amorphous In-Ga-Zn oxide (In:Ga:Zn = 3:1:2), Zn atom (bonded to 4 O at 1.90 to 2.05 Å) (the higher in coupling of 2 such), defect-free, quenched sample 4 by LAK on r2SCAN geometries (remark: such values missed their lab check; a learned potential made the glass) -> C_Q(⁶⁷Zn) 25.0 MHz
TiSi2 in Cmcm, randomly distributed O interstitials, N_defects/N_sites = 12.1/100 by DFT (PBEsol) (remark: a cell changed shape, which a film might not allow) -> ρ 3.96 g/cm^3, volume change relative to the perfect crystal with the same number of lattice sites (uncertainty at least 0.5 percentage points) 10.1 %